Simulation summary

PBEsol on rescaled r²SCAN geometries gives one Br atom captured by the Al monovacancy in CuAl2 (I4/mcm, tetragonal) (Br adjacent to 6 Al and 4 Cu) (remark: not checked against measurements; the small cell strains the interstitial, raising its energy) an E_b of interstitial Br to the vacancy (no ZPE, E_b > 0 for attraction) of 2.15 eV and an E_b(Br–vacancy) for interstitial Br (positive = bound, incl. r²SCAN ZPE) of 2.16 eV. r²SCAN+rVV10 on rescaled r²SCAN geometries predicts that vacancy-trapped bromine in Mo (Im-3m, cubic) (Br coordinated by 14 Mo) (remark: not checked against measurements; the small cell strains the interstitial, raising its energy) has an E_b of interstitial Br to the vacancy (no ZPE, E_b > 0 for attraction) of 8.49 eV and an E_b(Br–vacancy) for interstitial Br (positive = bound, incl. r²SCAN ZPE) of 8.53 eV. RPBE on rescaled r²SCAN geometries predicts that one Br atom captured by the Ni monovacancy in NiAl (Pm-3m, cubic) (Br adjacent to 8 Al and 6 Ni) (remark: not checked against measurements; the small cell strains the interstitial, raising its energy) has an E_b of interstitial Br to the vacancy (no ZPE, E_b > 0 for attraction) of 3.55 eV and an E_b(Br–vacancy) for interstitial Br (positive = bound, incl. r²SCAN ZPE) of 3.57 eV.